Calculated properties

Crystal, Space group, System, Theory, Remark, Result
HfTi4VN6, "P4/mmm, no. 123", -, PET-OMAD-S (machine-learned potential), -, E_form -1.80 eV atom⁻¹
YAlGe, P-6m2, -, r²SCAN, -, ρ_ph(300 K) in the ab plane 38.06 uOhm cm; c-axis electron-phonon resistivity at room temperature 42.74 uOhm cm; EPC constant λ 0.184; 300 K electron mean free path 14.58 nm
ordered MgS0.25Se0.75, "Amm2, no. 38", -, r²SCAN, -, volume per atom 25.3 Å3/atom
Hf2TiRh, "P4/mmm, no. 123", constrained to the Hf2ZrRh lattice, GGA-PBEsol, doubtful, ⟨v_F⟩ 2.506 10⁵ m/s